Computed values

Calculations on the reaction HfH3* + F* + SiH4(g) → HfH4* + SiH3F(g) at a top Hf atom (originally bonded to 6 F) on (1̄11) surface of HfF₄ (1.78 nm² supercell) with RPBE//r²SCAN+rVV10 (remark: not checked against measurements) yield a reaction energy of the ligand's uptake of 1.15 eV.
Calculations on the aqueous cleavage of the Ge-H bond of GeH(SiH3)2-H (a cluster model of SiGe) by HF with H3O⁺ (3 further explicit waters, etchant at 1 mol/L, its parts already together, direct path with no adduct) with ωB97M-V/C-PCM//B3LYP-D4 (remark: this method missed its lab check) yield a Gibbs energy of the reactant complex relative to the separated reactants (25 °C) of 48.8 kJ/mol, a Gibbs energy of the transition state relative to the separated reactants (Ge-F forms, Ge-H breaks and 3 H transfers, 25 °C) of 143.9 kJ/mol and a Gibbs energy of the product complex relative to the separated reactants (25 °C) of 21.8 kJ/mol.
Calculations on gaseous SiMe2F(NHSiMe3) (name: fluorodimethyl(trimethylsilylamino)silane) with G0W0@ωB97X-D3(BJ)//ωB97X-D3(BJ) yield a binding energy of occupied level 1 (counted from the highest, with levels of like energy grouped) of 9.7 eV, a binding energy of occupied level 2 (counted from the highest, with levels of like energy grouped) of 10.9 eV, a binding energy of occupied level 3 (counted from the highest, with levels of like energy grouped) of 11.1 eV, a binding energy of occupied level 4 (counted from the highest, with levels of like energy grouped) of 11.4 eV, a binding energy of occupied level 5 (counted from the highest, with levels of like energy grouped) of 12.0 eV and a binding energy of occupied level 6 (counted from the highest, with levels of like energy grouped) of 13.3 eV.
With PBE0-D3(BJ)//ωB97X-D3(BJ), we obtain for the formation of the N₂⁺/Cr(CO)₅⁻ ion pair in electron collisions with free Cr(CO)₅(N₂) molecules (remark: not checked against measurements) a thermochemical threshold energy at 0 K of 14.45 eV.
Calculations on Ag on Zn's site next to a vacancy of Zn in wurtzite ZnO (P63mc) (net spin 0 μB at charge -1 and 1 μB at charge -2) with DD-r²SCAN yield a mass-weighted displacement ΔQ between the charge states (-1/-2) of 2.30 amu^½ Å and a largest displacement of an atom between the charge states (-1/-2) of 0.26 Å.
Calculations on CH₃CH(CH₃)NCHCNCH(CH₃)CH₃(a) → CH₃CH(CH₃)NCHCNC(CH₃)CH₃(a) + H(a) on CoSi₂(110)-Co/Si with harmonic transition-state theory on RPBE//rev-vdW-DF2 yield a log10 of the forward rate constant in s⁻¹ (200 °C) of 0.6, a log10 of the forward rate constant in s⁻¹ (300 °C) of 2.7, a log10 of the forward rate constant in s⁻¹ (400 °C) of 4.2 and a log10 of the backward rate constant in s⁻¹ (300 °C, per site at unit coverages) of 8.0.
With PBEsol on HSE06 geometries, we obtain for Ga on Al's site next to Li on Al's site in wurtzite AlN (P63mc) (charge 0, spin 1, about Cs symmetry, nucleus: Al with 4 N at 1.86 to 1.89 Å, 1.89 Å from the atom with the most spin, mean of 2 alike) (remark: the sign means little, as η is near 1) a quadrupole coupling eQVzz/h of ²⁷Al of 3.11 MHz.
Calculations on a substitutional Na impurity at the Ga site in cubic GaAs (overall spin moment 1 μB when the defect charge is -1, 0 μB when it is -2) with hybrid DFT (HSE06) yield a transition level above valence band (-1/-2) of 0.52 eV and a transition level below conduction band (-1/-2) of 0.83 eV.
With binary-encounter-Bethe (BEB) theory on Hartree-Fock orbitals with an ωB97M-V threshold, we obtain for gaseous W(C6H6)2 (name: bis(benzene)tungsten) (remark: not checked against measurements) a total electron-impact ionization cross section at 8 eV of 3.06 Å², a total electron-impact ionization cross section at 10 eV of 5.36 Å², a total electron-impact ionization cross section at 12 eV of 7.87 Å², a total electron-impact ionization cross section at 15 eV of 11.7 Å², a total electron-impact ionization cross section at 20 eV of 18.3 Å² and a total electron-impact ionization cross section at 30 eV of 27.6 Å².
With B3LYP-D4/C-PCM, we obtain for the first intermediate in the aqueous cleavage of the Si-Si bond of SiF3-Si(SiH3)(GeH3)2 (a cluster model of SiGe) by HF2⁻ (3 further explicit waters, etchant at 1 mol/L, associative path; at this point: adduct) a Si-Si distance (bond to the leaving group) of 2.345 Å.
Calculations on the Sn atom at the coherent Ir/Ru interface with Ir(111) ∥ Ru(0001) (1 solute per 0.77 nm², 1:1 surface unit cell match, twist angle 0°, Ru strain 0.5% and 0.5%) with RPBE (remark: the same calculation in r2SCAN missed its lab check; an idealized interface, with no sites tried inside the Ru; the conductor would break within itself first) yield a Rice-Wang change in the work of separation per solute atom (negative if embrittling) (solute on the Ir fracture surface) of -2.09 eV.
Calculations on Al diffusing by the vacancy mechanism in NbB₂ (P6/mmm) (on the Nb sublattice, in a pair with one Nb vacancy) with DFT (r2SCAN) (remark: not checked against measurements; the ideal crystal is unstable in this method; activation energies built on it missed their lab check) yield a migration barrier (within the (001) plane) of 5.13 eV, a upper bound on the migration barrier (in all three dimensions) of 8.03 eV and a top of the highest hop in which the guest moves (above the lowest guest-vacancy pair) of 1.22 eV.
Calculations on an F atom (bonded to C; F-C 1.38 Å; one of 3 alike) of intact adsorbed hexafluoroacetylacetone (enol) on pristine molybdenum (110) substrate (surface coverage 0.89 nm⁻²) with PBEsol ΔSCF on r²SCAN+rVV10 geometries (remark: not checked against measurements) yield a core-level F 1s binding-energy shift (relative to F bonded to C in gaseous Hhfac, a mean over 3 such atoms, after adding the adsorbate-free surface's work function) of -2.32 eV.
Calculations on Al(CH₃)₂* on RuAl(100) (Al-terminated) with 14.9 F per nm² pre-adsorbed (supercell area of 1.07 nm²) with rev-vdW-DF2 (remark: the surface itself rearranges) yield a Al-C bond length within the adsorbate of 1.95 Å and a C-H bond length within the adsorbate of 1.10 Å.
With LAK on r²SCAN geometries, we obtain for the O atom (of those within 4 Å) whose 1s level changes most at interstitial H (charge -1) in amorphous gallium zinc oxide with an atomic Ga:Zn ratio of 5:1 (remark: such values missed their lab check; a learned potential made the glass; some sites include a lasting rearrangement of the glass; most sites probably have a lower form) a size of the quadrupole coupling C_Q of ¹⁷O (mean over the 4 sites where it's bonded to 3 Ga and 1 Zn) of 3.25 MHz.
Calculations on the reaction in water in which H₂O₂, acting with the H₃O⁺ cation, oxidizes the In–As bond of In(OH)₂(H₂O)-AsH₂ (a molecular model of InAs) (3 additional explicit water molecules, 1 M preassociated etchant, stepwise oxidation) with r²SCAN-D4/SMD//B3LYP-D4 (remark: this method missed its lab check; includes the metal's uptake of water; the metal may hold too few waters) yield a Gibbs energy of the first transition state relative to the separated reactants (As-O forms and O-O breaks, 25 °C) of -10.6 kJ/mol, a Gibbs energy of the second transition state relative to the separated reactants (In-O forms, 25 °C) of -315.5 kJ/mol and a Gibbs energy of the second intermediate relative to the separated reactants (with the bond whole and a new group other than water on the metal after the oxidant has split, 25 °C) of -334.7 kJ/mol.
With rev-vdW-DF2//r²SCAN+rVV10, we obtain for the etch step (*Ge)2GeF2 + F2(g) → (*Ge)GeF3 + *GeF (F2 breaking the Ge-Ge back bond; once the site has reacted with 1 HF) on Ge(111) with a monolayer of H (one on each outermost Ge atom) (cell area 1.25 nm²) (remark: not checked against measurements; a ligand bridges two atoms, which the equation doesn't show; other bonds change too) a reaction energy (from the separated reactants to the product) of -4.75 eV.
Calculations on the reaction NH3* → NH2* + H* on Ru(0001) precovered with 1.3 hfac per nm² (1.59 nm² cell, hfac: hexafluoroacetylacetonate) with harmonic transition-state theory on rev-vdW-DF2 (remark: this method missed its lab check on clean surfaces' barriers; any barrier to entering the layer is left out) yield a log10 of the reaction probability per collision from the gas (300 °C, if the layer doesn't block it) of -0.9.
With rev-vdW-DF2//r²SCAN+rVV10, we obtain for a neutral Pb atom on Si's site in hydrogen-covered silicon (001)-2×1 surface with its in-plane lattice parameter changed by +3.0% (2.51 nm² supercell) (remark: r2SCAN+rVV10 missed its lab check) a segregation energy from the ninth atomic layer to the top atomic layer (negative if favourable) of -0.05 eV, a segregation energy from the ninth atomic layer to the second atomic layer (negative if favourable) of -0.29 eV, a segregation energy from the ninth atomic layer to the third atomic layer (between the dimer rows) (negative if favourable) of -0.39 eV, a segregation energy from the ninth atomic layer to the third atomic layer (under a dimer row) (negative if favourable) of 0.14 eV, a segregation energy from the ninth atomic layer to the fourth atomic layer (between the dimer rows) (negative if favourable) of -0.26 eV and a segregation energy from the ninth atomic layer to the fourth atomic layer (under a dimer row) (negative if favourable) of 0.20 eV.
With harmonic transition-state theory on optB88-vdW//rev-vdW-DF2, we obtain for the elementary step Rh(CH₂CHCH₂)(CO)₂* → Rh(CO)₂* + CH₂CHCH₂* over the Al/Rh termination of RhAl(110) after deposition of 15.8 Al atoms per nm² (supercell area of 1.01 nm²) (remark: the same calculation in rev-vdW-DF2 missed its lab check on clean surfaces' barriers; the surface itself rearranges; DFT didn't follow the whole path; the saddle is mainly another motion than the bond's breaking; may be too fast, as any rise to the separated fragments isn't counted) a log10 of the forward rate constant in s⁻¹ (200 °C) of 10.5, a log10 of the forward rate constant in s⁻¹ (300 °C) of 11.0, a log10 of the forward rate constant in s⁻¹ (400 °C) of 11.4 and a log10 of the reaction probability per collision from the gas (300 °C) of 0.0.
With PBEsol (partly with r²SCAN force constants) + T-matrix and Boltzmann transport, we obtain for Br on Si's site in diamond cubic Si (Fd-3m) (charge +2, 1 unpaired electron, no free-carrier scattering, 1e20 defects/cm³) (remark: the same calculation in r2SCAN missed its lab check on dopants that give free carriers; leaves out scattering by the defect's spin or reorientation; from a small supercell, whose images affect the defect strongly) a lattice thermal conductivity at 300 K (with only the defect's mass change) of 82.3 W/(m K) and a lattice thermal conductivity at 300 K (with only the defect's force-constant change) of 61.9 W/(m K).
With DFT (PBEsol), we obtain for rutile TiO2 with 4 Sb for Ti and 1 Ti vacancy in 12 formula units (lowest arrangement found, stress-free, space group Pmm2, the ideal rutile cell's axes a ≤ b) (remark: the same calculation in r2SCAN+rVV10 missed its lab check; the rutile cell can't hold a distortion that may lower it; the cell is polar, so this may be a frozen ferroelectric's response; its symmetry isn't settled; undoped rutile TiO2 comes out much too soft) a soft-mode frequency along a of 2 cm-1, a soft-mode frequency along b of 2 cm-1, a soft-mode frequency along c of 86 cm-1, a soft-mode share of the ionic permittivity along a of 0.99, a soft-mode share of the ionic permittivity along b of 0.99 and a soft-mode share of the ionic permittivity along c of 0.69.
Calculations on one Xe atom in hydrogenated amorphous silicon carbide (a-SiC:H, 42 at.% H, Si₄₀C₄₄H₆₀ cell) (at one cell's bottleneck, in a ring of 9 Si and 9 C atoms, centred 1.31 Å from the nearest atom of the undisturbed glass, closest contact Xe to H 2.27 Å) with rev-vdW-DF2 on r²SCAN+rVV10 geometries (remark: not checked against measurements; the glass is a bond-switching model) yield a barrier to permeation (highest point of the easiest path through the glass, relative to the free gas) of 3.58 eV and a barrier to diffusion (highest point of the easiest path through the glass, relative to the lowest site) of 3.97 eV.
With optB88-vdW//rev-vdW-DF2, we obtain for SiH₃Cl(ads) → SiH₃(ads) + Cl(ads) on Me-amd-precovered (3.2 nm⁻²) Co/Si-terminated CoSi(100) (1.56 nm² cell, Me-amd: N,N'-dimethylacetamidinate) (remark: the same calculation in rev-vdW-DF2 missed its lab check on clean surfaces' barriers; the surface itself rearranges; the layer rearranges into a higher form than its reference, and a lower one may exist; it may split as it lands; the layer has a lower arrangement that the search missed) an activation barrier from the adsorbed reactant of 0.70 eV.